RuO(OH)* + H* → RuO* + H2O* on RuAl(110) (Al/Ru termination) by rev-vdW-DF2 (remark: the saddle is only one stage's, and another may be higher; DFT didn't follow the whole path) → Ru-O bond length in the transition state (breaking bond) 3.44 Å, r(O···H) of the newly forming bond in the transition structure 1.30 Å, ν_imag of the transition state (magnitude, slab frozen) 1207 cm⁻¹, total net Bader charge of the adsorbed species in the TS geometry -1.79 e, zero-point energy correction to the forward activation energy -0.10 eV